formula & symmetry & theory & formation energy [eV/atom] \\
\hline
trigonal AlP₂Si₇ & P3̄m1 & rev-vdW-DF2 & -0.10 \\